formula & space group & system & theory & calculated E_gap [eV] \\
\hline
Ba3ZrTi2O9 & #25 & (010) biaxial strain, ε = +2% & DFT (LDA) & 2.02 \\
TaSn2Pt2S10 & #12 & - & r²SCAN+D3(BJ) & 0.00 \\